Calculated properties

crystal, symmetry, system, method, remark, result
RbLi₂F₃, I4/mmm, -, MS-B86bl, -, conduction-band effective mass 0.59 m_e
SrCu₃, R3̄m, "Ag at the Cu position (Ag_Cu) (site 1 of 2), 1 in every 24 substituted", PET-OMAD-S (machine-learned potential), -, ΔE_sub 0.06 eV
Hf₂Zr₅TiC₄N₄, C2/m, -, r2SCAN, -, volume 12.1 Å³/atom
Pd4Pt2CoAl2, Cm, -, r2SCAN, -, volume 14.3 Å³/atom
NiSi2, Fm-3m, "Cu substituting for Si, 1 in 32", PBEsol, -, ΔE_sub -0.45 eV
MgHf2S4, C2/m, "(110) surface, 10.2 Å film", PBEsol, -, vacuum work function 4.13 eV
ScPt₂Zn, P6₃/mmc, -, r2SCAN, -, volume 17.0 Å³/atom
(112̄0)-oriented ZnAlAsSe surface, R3m, t_film = 6.0 Å, r2SCAN, -, valence band maximum below the vacuum level 5.75 eV
(112̄0)-oriented BaCdOS surface, P6₃mc, t_film = 6.3 Å, r2SCAN+D3(BJ), -, electron affinity 2.34 eV
rock-salt scandium monosulphide, -, "B at the S position (B_S), 12.5% B substitution", HSE12s, -, average DOS within approximately ±0.4 eV of the Fermi level 0.300 states/eV per atom
A15 Mo3Sn, Pm-3n, "La substituting for Mo, 8.33% La", PBEsol, -, average DOS within approximately ±0.4 eV of the Fermi level 0.603 states/eV per atom
(112̄0)-oriented IrB₃ surface, P6̄m2, t_film = 8.7 Å, SG4, -, vacuum work function 5.39 eV
Ca₂IrO₄, Cmmm, "neutral O-site vacancy (V_O) (4-fold site), 28-atom supercell", r2SCAN, -, average DOS within approximately ±0.4 eV of the Fermi level 0.444 states/eV per atom
Sr₂IrO₃, -, "(100)-oriented film, thickness ≈ 7 Å, indices referred to the ordered cell, Co substituted for the outermost Ir", PBEsol+DMFT, -, largest screened d-shell local moment in the paramagnetic phase 2.473 μ_B; largest instantaneous d-shell magnetic moment 2.605 μ_B
MoIrSi, Pnma, "As at the Si position (As_Si), 1 in every 8 substituted", r2SCAN+SOC, -, average DOS within approximately ±0.4 eV of the Fermi level 0.668 states/eV per atom
Ta2V3Co, R-3m, "Nb substituting for V, 1 in 12", LDA, doubtful: it includes the strain energy of another functional's geometry, ΔE_sub 0.73 eV
(100)-oriented InGaWO₆ surface, P4̄2₁m, t_film = 7.0 Å, PBEsol, -, surface energy γ 0.93 J/m^2
LaScNi₂Ga₂, P3̄m1, -, PBEsol+DMFT, -, largest screened d-shell local moment in the paramagnetic phase 0.059 μ_B; largest instantaneous d-shell magnetic moment 1.027 μ_B; quasiparticle mass renormalisation 1.119
(100)-oriented Rh₅Ge₂Si surface, Pbam, t_film = 5.4 Å, HSE06, -, computed energy gap 0.00 eV
Ga₆Al₂P₅As₃, Pm, "neutral Ga-site vacancy (V_Ga) (site 3 of 6), 32-atom supercell", HSE06, -, computed widest gap in the density of states around E_F 1.153 eV; computed HOMO-LUMO energy gap ΔE_HL 0.000 eV
(110)-oriented NiAlGe surface, F4̄3m, t_film = 7.9 Å, r2SCAN, -, average nearest-neighbor distance ⟨d_NN⟩ 2.389 Å; slab thickness between the outermost nuclei 6.011 Å; shortest interatomic distance 2.359 Å
(001)-oriented Ti₂Pd₅ surface, C2/c, t_film = 10.6 Å, SevenNet-0 (machine-learned potential), doubtful, surface energy γ 1.40 J/m^2
La₂Au₃Zn₆, P31m, "neutral Zn-site vacancy (V_Zn) (8-fold site), 33-atom supercell", HSEsol, -, average DOS within approximately ±0.4 eV of the Fermi level 0.510 states/eV per atom
(010)-oriented In₄PAs₃ surface, Cm, t_film = 4.3 Å, HSE06, -, computed energy gap 2.28 eV